| Formula | System | Functional | Remark | Result |
|---|---|---|---|---|
| wurtzite GaN doped with 50% Lu on the cation sites | stress-free, one quasi-random Ga24Lu24N48 cell, lowest unconstrained path found for polarization reversal in 48 formula units | r2SCAN+rVV10 | - | volume per cation site (at the transition state) 27.33 Å³; c/a ratio (at the transition state) 1.453; calculated band gap (at the transition state) 1.9 eV |
| polar orthorhombic (Pca21) Hf0.5Zr0.5O2 | (111) film at -2% biaxial strain, one quasi-random Hf16Zr16O64 cell, lowest unconstrained path found for polarization reversal in 32 formula units | r2SCAN+rVV10 | - | volume per cation site (at the transition state) 32.93 Å³; calculated band gap (at the transition state) 4.7 eV |
| tetragonal (P42/nmc) HfO2:Gd with Gd at a cation-site fraction of 6.25% and compensating V_O at an O-site fraction of 1.56% | clamped to the polar phase's (001) plane at +1% biaxial strain, in its own lowest orientation, one quasi-random Hf30Gd2O63 cell | r2SCAN+rVV10 | the tetragonal cell is distorted, and is tetragonal only on average | volume per cation site 34.44 Å³; mean in-plane stress (positive if tensile) -3.3 GPa |
| non-polar orthorhombic (Pbcn) HfO2 with Si on 6.25% of the cation sites, with the dopants filling adjacent cation planes in turn, normal to the polar phase's b axis | stress-free, Hf30Si2O64 cell | r2SCAN+rVV10 | - | volume per cation site 35.36 Å³ |
| ZrO2 in the polar orthorhombic Pca2_1 structure with Al replacing 6.25% and Ce replacing 3.12% of the cations, charge-balanced by vacancies on 1.56% of the O sites | stress-free, one quasi-random Zr29Al2CeO63 cell, uniform polarization reversal through the tetragonal structure | r2SCAN+rVV10 | - | volume per cation site (at the transition state) 33.98 Å³; calculated band gap (at the transition state) 2.2 eV |
| polar Pca2₁ HfO2 containing Lu on 6.25% of cation sites together with compensating O-site vacancies on 1.56% of O sites | (001) film at 0% biaxial strain, one quasi-random Hf30Lu2O63 cell | r2SCAN+rVV10 | - | volume per cation site 33.37 Å³; mean polar displacement of the anions from their fluorite sites 0.273 Å; mean in-plane stress (positive if tensile) 0.0 GPa |
| antipolar orthorhombic (Pbca) ZrO2 with Fe on 6.25% of the cation sites and compensating vacancies on 1.56% of the O sites | stress-free, one quasi-random Zr30Fe2O63 cell | r2SCAN+rVV10 | - | volume per cation site 33.48 Å³; net spin moment of the cell (from a start with parallel spins) 10 μB |
| AlN with dual cation substitution by Ca (25%) and Hf (25%) in the layered-hexagonal (h-BN-type) phase, layers held planar | stress-free, one quasi-random Al24Ca12Hf12N48 cell | r2SCAN+rVV10 | - | volume per cation site 24.85 Å³; c/a ratio 1.254 |
| polar Pca2₁ HfO2 containing Sc on 12.5% of cation sites together with compensating O-site vacancies on 3.12% of O sites | (001) film at -2% biaxial strain, one quasi-random Hf28Sc4O62 cell | r2SCAN+rVV10 | - | volume per cation site 32.19 Å³; mean polar displacement of the anions from their fluorite sites 0.248 Å; mean in-plane stress (positive if tensile) -9.9 GPa |
| wurtzite Ga0.75Sc0.25N doped with 16.7% Gd on the cation sites | stress-free, one quasi-random Ga28Sc12Gd8N48 cell | r2SCAN+rVV10 | - | volume per cation site 26.09 Å³; c/a ratio 1.540; mean internal parameter u 0.3934 |
| wurtzite GaN with In on 16.7% of the cation sites | (0001) film at 0% biaxial strain, one quasi-random Ga40In8N48 cell | r2SCAN+rVV10 | - | volume per cation site 23.86 Å³; c/a ratio 1.625; mean internal parameter u 0.3773; mean in-plane stress (positive if tensile) 0.0 GPa |
| Ta-substituted orthorhombic Pca2_1 HfO2 (Ta on 12.5% of cation sites) compensated by vacancies on 3.12% of cation sites | stress-free, one quasi-random Hf27Ta4O64 cell, uniform polarization reversal with oxygen crossing the cation planes, through Pbcm | r2SCAN+rVV10 | - | volume per cation site (at the transition state) 32.06 Å³; calculated band gap (at the transition state) 4.2 eV |
| wurtzite AlN doped with 33.3% Sc on the cation sites | stress-free, one quasi-random Al32Sc16N48 cell, uniform polarization reversal through the layered hexagonal structure | r2SCAN+rVV10 | - | volume per cation site (at the transition state) 21.99 Å³; c/a ratio (at the transition state) 1.293; calculated band gap (at the transition state) 2.0 eV |
| polar orthorhombic HfO2 (space group 29) with a cation-site Ti fraction of 6.25% | clamped to the polar phase's (111) plane at +2% biaxial strain, in its own lowest orientation, one quasi-random Hf30Ti2O64 cell | r2SCAN+rVV10 | - | volume per cation site 33.63 Å³; mean in-plane stress (positive if tensile) 5.9 GPa |
| polar orthorhombic (Pca21) Hf0.5Zr0.5O2 with Mg on 3.12% of the cation sites and W on 3.12% of the cation sites | stress-free, one quasi-random Hf15Zr15MgWO64 cell | r2SCAN+rVV10 | - | volume per cation site 33.36 Å³; mean polar displacement of the anions from their fluorite sites 0.282 Å |
| wurtzite Al0.75Sc0.25N doped with 16.7% Y on the cation sites | stress-free, one quasi-random Al28Sc12Y8N48 cell, uniform polarization reversal through the layered hexagonal structure | r2SCAN+rVV10 | - | volume per cation site (at the transition state) 23.67 Å³; c/a ratio (at the transition state) 1.267; calculated band gap (at the transition state) 1.8 eV |
| wurtzite AlN doped with 8.33% Yb on the cation sites | stress-free, one quasi-random Al44Yb4N48 cell, uniform polarization reversal through the layered hexagonal structure | r2SCAN+rVV10 | 4f levels left out | volume per cation site (at the transition state) 20.54 Å³; c/a ratio (at the transition state) 1.288; calculated band gap (at the transition state) 3.5 eV |
| AlN with dual cation substitution by Mg (16.7%) and Ta (8.33%) in the layered-hexagonal (h-BN-type) phase, layers held planar | stress-free, one quasi-random Al36Mg8Ta4N48 cell | r2SCAN+rVV10 | - | volume per cation site 20.56 Å³; c/a ratio 1.243 |
| tetragonal (P42/nmc) Hf0.5Zr0.5O2:Ga with Ga at a cation-site fraction of 6.25% and compensating V_O at an O-site fraction of 1.56% | clamped to the polar phase's (111) plane at +3% biaxial strain, in its own lowest orientation, one quasi-random Hf15Zr15Ga2O63 cell | r2SCAN+rVV10 | the tetragonal cell is distorted, and is tetragonal only on average | volume per cation site 34.03 Å³; mean in-plane stress (positive if tensile) 3.8 GPa |
| wurtzite GaN doped with 4.17% Sc on the cation sites | stress-free, one quasi-random Ga46Sc2N48 cell, lowest unconstrained path found for polarization reversal in 48 formula units | r2SCAN+rVV10 | - | volume per cation site (at the transition state) 23.40 Å³; c/a ratio (at the transition state) 1.638; calculated band gap (at the transition state) 2.3 eV |
| tetragonal (P42/nmc) ZrO2 with Mg on 6.25% of the cation sites and compensating vacancies on 3.12% of the O sites | clamped to the polar phase's (001) plane at -2% biaxial strain, in its own lowest orientation, one quasi-random Zr30Mg2O62 cell | r2SCAN+rVV10 | - | volume per cation site 33.02 Å³; mean in-plane stress (positive if tensile) -3.0 GPa |
| polar orthorhombic (Pca21) HfO2 with uncompensated vacancies on 1.56% of the O sites | (001) film at -2% biaxial strain, Hf32O63 cell, uniform polarization reversal through the tetragonal structure | r2SCAN+rVV10 | - | volume per cation site (at the transition state) 32.19 Å³; calculated band gap (at the transition state) 2.0 eV |
| wurtzite AlN with Cr on 8.33% of the cation sites | stress-free, one quasi-random Al44Cr4N48 cell | r2SCAN+rVV10 | - | volume per cation site 20.95 Å³; c/a ratio 1.585; mean internal parameter u 0.3844; net spin moment of the cell (from a start with parallel spins) 12 μB |
| polar orthorhombic Hf0.5Zr0.5O2 (space group 29) with a cation-site Si fraction of 6.25% | (111) film at -2% biaxial strain, one quasi-random Hf15Zr15Si2O64 cell, uniform polarization reversal with the polar and spacer layers swapping roles | r2SCAN+rVV10 | - | volume per cation site (at the transition state) 33.10 Å³; calculated band gap (at the transition state) 4.7 eV |